Calculated properties

When Ga4P2AsSb [Pmm2] (+2% biaxial strain in the (100) plane) is calculated with GGA-PBE, the atomic volume is 24.4 Å3/atom.
We ran SevenNet-0 (machine-learned potential) on Fe1 Ni1 [Fmmm, No. 69] (uniaxial strain ε = +2% along [100]) and found that its E(ε) − E(0) is 1.646 meV atom⁻¹ and its uniaxial stress (tension positive) is 2.235 GPa.
We ran GGA-PBEsol on N3 V2 Zr1 [Immm, No. 71] (constrained to the ZrTi₂N₃ lattice) and found that its electronic DOS in a window of about ±0.2 eV centered on the Fermi energy is 0.715 states/eV per atom.
When Ge2 N4 Si1 [R3m, No. 160] is calculated with WC, the theoretical smallest direct gap is 1.866 eV.